r2SCAN+rVV10 run on methyl-functionalized amorphous SiO2 (model of SiOCH) with 2.8 Si-CH3/nm² and 1.4 OH/nm², butylsilane adsorbed, simulation cell cross-section 1.45 nm² (remark: not checked against measurements; one patch of a glass that a learned potential made; the slab may have a lower form) finished: molecular adsorption energy (negative if bound) = -0.60 eV